Q: What does r²SCAN+rVV10 give for Al2S3 (aluminium sulfide) (Cc)?
A: The volume per atom is 21.4 A^3/atom.